We ran DFT-PBEsol on a sheet of ordered WTe1.5S0.5 and found that its enthalpy of mixing from the two-dimensional end members WTe2 and WS2 of the same structure type is 11.90 meV atom⁻¹. When a sheet of ordered WTe0.25S1.75 is calculated with DFT-PBE, the enthalpy of mixing from the two-dimensional end members WTe2 and WS2 of the same structure type is -1.55 meV atom⁻¹.